Calculated properties

| compound | case | theory | remark | surface reaction energy ΔE, each adsorbate in its own cell [eV] |
|---|---|---|---|---|
| chlorine-assisted abstraction Si2H6* + Cl* → SiH3SiH2* + HCl* on Mo(110) precovered with 5.3 Cl per nm² | 1.12 nm² of surface per periodic cell | RPBE//rev-vdW-DF2 | not checked against measurements; an adsorbate has partly split; it may split as it lands; the layer rearranges into a higher form than its reference, and a lower one may exist; an adsorbed state may be short-lived | 1.83 |
| the reaction CH3C(CH)CH3* → CH3C(C)CH3* + H* on W(110) | - | RPBE//rev-vdW-DF2 | not checked against measurements | -0.60 |